{"compound": "atomic I adsorbed on Al-terminated θ-CuAl2(001) precovered with 10.9 F per nm²", "system": "1.46 nm² cell", "method": "rev-vdW-DF2", "remark": "the surface itself rearranges; the layer has a lower arrangement that the search missed; the search may have missed a lower arrangement of the layer; may include a further rebuilding of the surface", "shortest bond from adsorbate I to surface Al [Å]": 2.58}
{"compound": "atomic I adsorbed on Al-terminated Al3Ti(110)", "method": "rev-vdW-DF2", "shortest bond from adsorbate I to surface Al [Å]": 2.79}